Within SevenNet-l3i5 (machine-learned potential), rock-salt HgSe (Fm-3m) is found to have a ΔHf of -0.1 eV/atom. Measurements on HgSe (sphalerite, F-43m) find a formation enthalpy of -58.6 kJ/mol.

hexagonal tungsten monocarbide (uniaxial strain ε = -2.4% along [1-100]) was studied in HSEsol, where its average DOS within approximately ±0.2 eV of the Fermi level equals 0.084 states/eV per atom, its strain-induced change in total energy equals 14.13 meV/atom and its uniaxial stress σ (positive in tension) equals -18.63 GPa.

monoclinic BeHgZn2S3Se (Cm) was studied in r²SCAN+rVV10, where its CBM effective mass equals 0.18 mₑ.

trigonal Ag3RhCo6 (P3m1) was studied in HSE06 (remark: doubtful), where its atomic volume equals 14 Å³/atom.

Within PBEsol, orthorhombic Mg2SbAs3 (Cmc21) (at 1 GPa) is found to have a CBM effective mass of 0.35 mₑ.

Within r2SCAN, Sc3Ag2Si4 (C2/m) (on the lattice of Sc3Cu2Si4) is found to have a calculated bandgap of 0.0 eV.

Ga4AlP2As3 (Imm2) (-2.4% biaxial strain in the (010) plane) was studied in PET-MAD-S 1.6 (machine-learned potential), where its strain-induced change in total energy equals 12.35 meV/atom and its mean in-plane stress σ∥ (positive = tensile) equals -3.911 GPa.

Within HSE06, Cu6TaVTe8 (P-4m2) (+3% biaxial strain in the (110) plane) is found to have a calculated bandgap of 1.4 eV.

Within r2SCAN, tetragonal Hf5Au3 (P4/mmm) is found to have an atomic volume of 20 Å³/atom.

Within PBEsol, rhombohedral Mg2ZrTiO6 (R3) (ε_biax = -2.4% in the (11-20) plane) (remark: doubtful) is found to have a CBM effective mass of 3.70 mₑ.

Within SevenNet-0 (machine-learned potential), Mo5Pd (Cmmm) is found to have a ΔHf of 0.0 eV/atom.

Within DD-r²SCANH, chalcopyrite cadmium germanium diphosphide (I-42d) is found to have an optical absorption threshold at 10 per micron of 2.474 eV, a spectral reflectance at 589 nm of 33.94 %, a refractive index at a wavelength of 589 nm of 3.784, a 589 nm extinction coefficient of 0.166, a refractive index at a wavelength of 193 nm of 1.852 and a 193 nm extinction coefficient of 2.593. Experimentally, CdGeP2 (I-42d) has a refractive index of 3.15 (chalcopyrite, at 10600 nm).

full-Heusler MnCo2Sn was studied in r2SCAN, where its average DOS within approximately ±0.2 eV of the Fermi level equals 0.434 states/eV per atom, its ⟨vF⟩ equals 4.860 10⁵ m/s, its spin polarisation of the electronic states near the Fermi level equals 17.52 %, its maximum local spin moment equals 3.466 μ_B and its orbital contribution to the magnetic moment of the most magnetic element equals 0.019 μ_B. As measured, MnCo2Sn (Fm-3m) has an ordered moment of 3.6 μB (L2_1, for Mn).

orthorhombic Ta6MoW4Co (Imm2) was studied in r2SCAN, where its lattice parameter along the a axis equals 4.529 Å, its b-axis length equals 6.394 Å, its c equals 13.57 Å, its density ρ equals 16.70 g/cc and its average nearest-neighbor distance ⟨dNN⟩ equals 2.756 Å.

Within PBEsol+D3(BJ), tetragonal NaGaGeO4 (I-4) (remark: doubtful: it relaxed to a cell whose proportions differ from the given one's by over 8%) is found to have a θD from the mean sound velocity of 329.9 K.

Within HSEsol, orthorhombic Al2B2N3As (Imm2) is found to have a calculated bandgap of 2.0 eV.